First-principles data

formula, symmetry, system, method, a-axis lattice constant [Å], cell parameter along the c axis [Å], mean distance between the dopant and its 4 nearest neighbours [Å], ΔV_atom/V_atom [%]
ordered Sn₀.₂₅Si₀.₇₅, "P6̄m2, hexagonal", "indium-on-silicon substitution (next to 4 Si), 1 in 24", GGA-PBE, 4.068, 13.58, 2.570, 1.723